Calculated properties

SrAg₃F₆ (No. 65) | HSE06 hybrid DFT (remark: the magnetic order is undecided) | magnetic moment: 0.0 μB per atom
Ti₂Nb₂C₃ (No. 12) | r2SCAN meta-GGA | magnetic moment: 0.0 μB per atom
Fe₂B₂O₅ (No. 2) | r²SCAN+U | magnetic moment: 0.0 μB per atom
Tl4V2O7 (P-3m1) | r2SCAN meta-GGA | magnetic moment: 0.0 μB per atom
Sr₄CuMn₂O₉ (No. 1) | r²SCAN+U+rVV10 (remark: the magnetic order is undecided) | magnetic moment: 0.1 μB per atom
CaCrO(PO4) (C2/c) | r²SCAN+U | magnetic moment: 0.0 μB per atom
LaCu3Fe4O12 (Im-3) | r2SCAN meta-GGA | magnetic moment: 0.7 μB per atom
ScMn₆GaGe₅ (No. 187) | r2SCAN meta-GGA | magnetic moment: 0.0 μB per atom
MnPd4 (I4/m) | r2SCAN meta-GGA | magnetic moment: 0.0 μB per atom
Mn₂Ir (No. 63) | r2SCAN meta-GGA | magnetic moment: 0.0 μB per atom
Cd₂Si₂AsP₃ (No. 5) | r2SCAN meta-GGA | magnetic moment: 0.0 μB per atom
Ho₂Ru₃Ge₅ (No. 72) | r2SCAN meta-GGA (remark: 4f moments left out) | magnetic moment: 0.0 μB per atom